{"formula": "otherwise adsorbate-free Si(001)-(2×1) capped by one monolayer of Ge", "case": "reaction GeCl3* → GeCl2* + Cl* (decomposition of an adsorbed fragment; the group's Cl moves to a surface Ge atom that is two bonds from its site, and its Ge atom bonds to a surface Ge atom that is two bonds from its site) at the two atoms of one dimer (Ge-GeCl3 and Ge-Cl), 2.36 nm² surface cell", "xc": "r²SCAN+rVV10", "Cl-Ge distance at the transition state (a bond that the reaction forms) [Å]": 2.24, "Ge-Ge distance at the transition state (a bond that the reaction forms) [Å]": 3.82, "Ge-Cl distance at the transition state (a bond that the reaction breaks) [Å]": 3.66, "lower bound on the transition state's imaginary frequency [cm-1]": 78}